Simulation summary

Within r2SCAN+D4, Sc3BiS6 (C2/c) is found to have a formation energy from the elements of -1.75 eV per atom.
Zr4HfO (C2/c) was studied in r2SCAN+rVV10, where its formation energy from the elements equals -1.02 eV per atom.
Within r2SCAN+rVV10, the (010) Cu2AgPS4 surface (Pmn2_1) is found to have a χ (semilocal DFT) of 3.59 eV and an IE (semilocal DFT) of 5.31 eV.
Within r²SCAN, Sr2Na (C2/m) is found to have a mass density of 2.19 g/cm^3, a signed distance to the hull of all other phases (positive above) of 21 meV/atom and a DOS(EF) of 0.73 per eV per atom.
Ni8P3 (R-3c) was studied in r²SCAN, where its formation energy from the elements equals -0.46 eV per atom.
the (010) Ta2HfC3 surface (Immm) was studied in r2SCAN+rVV10, where its work function Φ equals 3.41 eV.
Within r²SCAN, Fe3Se4S2 (Pm) is found to have a net magnetization of 0.00 μB per atom.
SrB6 (Pm-3m) was studied in r²SCAN, where its average volume per atom equals 10.5 Å³/atom.
BiNiO5As (P-1) was studied in r2SCAN+U+rVV10, where its formation energy from the elements equals -1.46 eV per atom.
the (10-10) Ru6Ta7B8 surface (P6/m) was studied in r²SCAN, where its work function Φ equals 4.21 eV.
YSbS3 (P21/c) was studied in HSE, where its theoretical band gap equals 1.89 eV.
La3Sb2Te (Immm) was studied in r2SCAN+rVV10, where its modulus of rigidity (G) equals 33 GPa and its Young's modulus of elasticity equals 83 GPa.
Within r2SCAN+rVV10, the (001) AlKTe2 surface (C2/c) is found to have an ionization energy of 5.02 eV.
Fe2TaB2 (Cmmm) was studied in r2SCAN+rVV10, where its bulk modulus K equals 235 GPa.
chalcopyrite SnMgSb2 was studied in r²SCAN, where its ε∞ (r2SCAN) equals 11.92.
Experiment gives ZrCaO3 (Pnma) a Young's modulus of 180 GPa (ceramic). Within r²SCAN, cubic perovskite ZrCaO3 is found to have a modulus of rigidity (G) of 91 GPa and a Young's modulus of elasticity of 231 GPa.